Calculated properties

Cs2K2ZnP2 (R-3m), element: K by r²SCAN+rVV10, harmonic → one-dimensional root-mean-square displacement of potassium at 298 K from dispersion-corrected r2SCAN 0.194 Å